Computed values

We ran GGA-PBEsol on the (100) facet of Ba2PdO3 in Immm (9.7 Å thick) (remark: doubtful: it includes the strain energy of another functional's geometry) and found that its γ_surf is 1.13 J/m2. We ran PET-OMAD-S (machine-learned potential) on the (110) facet of rock-salt lutetium monosulfide (11.3 Å thick) and found that its γ_surf is 0.74 J/m2. When the (010) facet of copper germanium selenide (Cu2GeSe3) in Cc (17.6 Å thick) is calculated with r²SCAN (remark: doubtful: it includes the strain energy of another functional's geometry), the γ_surf is 0.42 J/m2. When the (001) surface of Al2SiO5 in Cmcm (13.6 Å film) is calculated with GGA-PBEsol, the γ_surf is 1.57 J/m2. We ran GGA-PBEsol on the (100) facet of rutile tin dioxide (9.5 Å thick) and found that its γ_surf is 1.30 J/m2. When the (11-20) facet of VBC in P-6m2 (6.9 Å thick) is calculated with LDA, the γ_surf is 2.22 J/m2. We ran revPBE on the (001) facet of rutile molybdenum dioxide in P42/mnm (4.0 Å thick) (remark: doubtful: it includes the strain energy of another functional's geometry) and found that its γ_surf is 1.16 J/m2. We ran SCAN on the (10-10) facet of Al6As5P in P31m (12.0 Å thick) (remark: doubtful: it includes the strain energy of another functional's geometry) and found that its γ_surf is 0.81 J/m2. We ran PET-OMat-S (machine-learned potential) on the (11-20) facet of InGaSbBi in R3m (9.1 Å thick) and found that its γ_surf is 0.27 J/m2. When the (11-20) facet of MgZnO2 in P3m1 (8.2 Å thick) is calculated with GGA-PBEsol, the γ_surf is 1.24 J/m2. We ran GGA-PBEsol on the (101) facet of θ-Al2Cu (3.8 Å thick) (remark: doubtful: it includes the strain energy of another functional's geometry) and found that its γ_surf is 1.52 J/m2. We ran GGA-PBE on the (10-10) facet of vanadium aluminum carbide MAX phase (10.1 Å thick) and found that its γ_surf is 3.06 J/m2. When the (110) facet of zinc selenide (ZnSe) (16.2 Å thick) is calculated with r²SCAN (remark: doubtful: it includes the strain energy of another functional's geometry), the γ_surf is 0.42 J/m2. Experimentally, it has a surface energy of 0.6 J/m² ((110) face, fracture energy, fracture experiments). We ran r²SCAN on the (110) surface of Sb2AsS2 in C2/m (11.0 Å film) (remark: doubtful: it includes the strain energy of another functional's geometry) and found that its γ_surf is 0.51 J/m2. We ran WC on the (0001) facet of Cu3Sn in P63/mmc (10.8 Å thick) (remark: doubtful: it includes the strain energy of another functional's geometry) and found that its γ_surf is 1.41 J/m2. When the (100) facet of rutile titanium dioxide (6.9 Å thick) is calculated with GGA-PBEsol, the γ_surf is 0.92 J/m2. In the lab, TiO2 (rutile, P42/mnm) shows a mean surface energy of 2.2 J/m² (calorimetry). We ran GGA-PBE on the (11-20) facet of CdZnTe2 in P3m1 (6.6 Å thick) (remark: doubtful: it includes the strain energy of another functional's geometry) and found that its γ_surf is 0.25 J/m2. When the (0001) facet of Mn3Sn in P63/mmc (6.5 Å thick) is calculated with MACE-MPA-0 (machine-learned potential), the γ_surf is 1.22 J/m2. We ran GGA-PBEsol on the (110) facet of Li2AgIn in F-43m (9.2 Å thick) and found that its γ_surf is 0.86 J/m2. We ran GGA-PBEsol on the (100) surface of LiSr2ReO6 in I4/m (8.3 Å film) and found that its γ_surf is 1.19 J/m2. When the (001) surface of Au3Bi in Pmmn (12.3 Å film) is calculated with PET-MAD-S 1.6 (machine-learned potential), the γ_surf is 0.47 J/m2. When the (001) facet of scheelite hafnium germanate (10.6 Å thick) is calculated with GGA-PBEsol (remark: doubtful: it includes the strain energy of another functional's geometry), the γ_surf is 1.19 J/m2. We ran GGA-PBEsol on the (11-20) surface of AgInSn in P3m1 (8.4 Å film) and found that its γ_surf is 0.43 J/m2. We ran r2SCAN+rVV10 on the (110) facet of B2 MgSc (12.6 Å thick) and found that its γ_surf is 1.28 J/m2. We ran PET-OMat-S (machine-learned potential) on the (100) facet of PtRu2GaAl2 in Cmmm (6.4 Å thick) and found that its γ_surf is 1.84 J/m2. We ran GGA-PBEsol on the (10-10) facet of MnNbC2 in P63/mmc (9.8 Å thick) (remark: doubtful) and found that its γ_surf is 2.15 J/m2. When the (111) facet of Ru3Pt in Pm-3m (4.4 Å thick) is calculated with GGA-PBEsol, the γ_surf is 2.46 J/m2. When the (100) facet of VWMoSi6 in Fmm2 (6.8 Å thick) is calculated with r2SCAN+SOC (remark: doubtful: it includes the strain energy of another functional's geometry), the γ_surf is 2.28 J/m2. When the (11-20) facet of cadmium metaarsenate (CdAs2O6) in P-31m (9.8 Å thick) is calculated with GGA-PBE (remark: doubtful: it includes the strain energy of another functional's geometry), the γ_surf is 0.95 J/m2. When the (11-20) facet of Li2Pt in P6/mmm (10.4 Å thick) is calculated with GGA-PBE (remark: doubtful: it includes the strain energy of another functional's geometry), the γ_surf is 0.89 J/m2. We ran GGA-PBE on the (110) facet of CoCuAs4 in P-1 (11.6 Å thick) and found that its γ_surf is 0.40 J/m2. We ran LDA on the (11-20) facet of MgScGaO4 in R3m (4.9 Å thick) (remark: doubtful: it includes the strain energy of another functional's geometry) and found that its γ_surf is 1.54 J/m2.